{"compound": "Fe2Hg3Mn2Rh5", "space_group": "Pmm2, #25", "method": "r²SCAN", "theoretical band gap [eV]": 0.00}
{"compound": "ilmenite-type GeO3Zn", "space_group": "R-3, #148", "method": "HSE06", "theoretical band gap [eV]": 4.37}
{"compound": "Ge5O22Sr4Ti4", "space_group": "P2_1/c, #14", "method": "HSE06", "theoretical band gap [eV]": 3.90}
{"compound": "La3SmInBiAs3", "space_group": "P4/nmm", "method": "r²SCAN", "remark": "4f levels left out", "theoretical band gap [eV]": 0.00}
{"compound": "W7Se22", "space_group": "P1", "method": "HSE06", "theoretical band gap [eV]": 1.83}
{"compound": "BeCdIn8PbSe20Zn4", "space_group": "P1, #1", "method": "HSE06", "theoretical band gap [eV]": 1.23}
{"compound": "Na2O7W2", "space_group": "Cmc2_1, #36", "method": "r²SCAN", "theoretical band gap [eV]": 2.64}
{"compound": "AsFe3", "space_group": "P6_3/mmc, #194", "method": "r²SCAN", "theoretical band gap [eV]": 0.00}